Q: What does r2SCAN meta-GGA give for Ni3Mo8N12 (space group R-3, No. 148)?
A: The bulk modulus B0 is 304 GPa.